Calculated properties

Formula	Case	Method	Remark	Result
interstitial H in amorphous In-Ti oxide (In:Ti = 5:1)	-	HISS	a learned potential made the glass; not checked against measurements; in r2SCAN it would probably ionise first at some sites	standard deviation of the minimum single-jump activation energy across sites (H hopping among metals, charge -1) 0.30 eV
elementary step SiH2I2* → SiHI2* + H* on the Si termination of tetragonal WSi2(112) at 14.5 nm⁻² F precoverage	surface cell area 1.24 nm²	optB88-vdW//rev-vdW-DF2	the same calculation in rev-vdW-DF2 missed its lab check on clean surfaces' barriers; the surface itself rearranges; the layer rearranges into a lower form than its reference; the layer has a lower arrangement that the search missed; counts from the reactant's rearranged layer; may include a further rebuilding of the surface; only an estimate, as no saddle converged	energy barrier for the surface reaction from the adsorbed initial state 1.65 eV